Calculations on cleavage through a sheet of As on Si sites in the (111) plane of Si (space group Fd3̄m, cubic) (3.9 As per nm² or 1 per 2 primitive cells of the plane, neutral cell, cut between atomic planes 2.36 Å apart) with PBEsol on rescaled r²SCAN geometries (remark: not checked against measurements) yield a change in the work of rigid separation from the pure host value, per arsenic atom of -1.60 eV, a critical stress σ_c for rigid cleavage, estimated at the r²SCAN peak-stress opening of 15.8 GPa and a relative change in peak traction compared with the pure crystal, estimated at the r2SCAN peak opening of -26.0 %.